Computed values

LaAg2Al2 in P4/nmm, (100) surface, 8.8 Å film | PET-MAD-S 1.6 (machine-learned potential) | specific surface energy: 1.20 J/m²
SrIrIn2Ga2 in Pmma | GGA-PBEsol | Debye temperature derived from elastic moduli: 272.7 K
Au2Cu3Al2, (001) slab, thickness: approx. 13 Å, indexing: ordered cell, substitution: In for outermost Al | TASK | theoretical band-gap energy: 0.00 eV
PdNi4 in C2/m, (100) slab, thickness t = 7.2 Å | PBEsol+SOC | net magnetic moment μ: 0.60 μB/atom